compound  case  method  isosteric heat qst [kJ mol⁻¹]  intracrystal diffusional barrier [RT]  log10 of the Henry's law constant in mmol/(g bar)
SiO₂ (ATO, 340 K, 8 bar)  CF₄ as the sole adsorbate  Ours   (PBE-D4)  34.7  0.960  0.667